| compound | symmetry | case | theory | result |
|---|---|---|---|---|
| Hf3SnO8 | P-43m, no. 215 | - | PET-OMat-S+D3(BJ) (machine-learned potential) | cell volume per atom 11.1 A^3/atom |
| Lu2Bi2AsCl | P3m1, no. 156 | under 4 GPa | r2SCAN+D3(BJ) | density of states within about 0.4 eV of the Fermi energy 0.579 states/eV per atom |
| VCrN2 | P4/mmm | - | SevenNet-l3i5 (machine-learned potential) | softest optical mode frequency at q = 0 (negative if unstable) -168.9 1/cm |
| Be3La2Sb4 | P-6m2 | - | PBEsol | formation energy from the elements -0.26 eV/atom |